Calculated properties

Measurements on MgSiO3 (enstatite, Pbca) find a band gap of 8.8 eV (300 K, normal-incidence specular reflectance). akimotoite (MgSiO3) was studied in BEEF-vdW, where its computed band gap equals 5.95 eV.